Simulation summary

According to rev-vdW-DF2, an ordered monolayer of the amine C8H19N (R-NH2 → RNH2*, R = octyl) on pristine Ag(111) (molecular coverage 5.56 nm⁻², 2 per periodic cell) (remark: not checked against measurements) has a bare-substrate work function of 4.77 eV.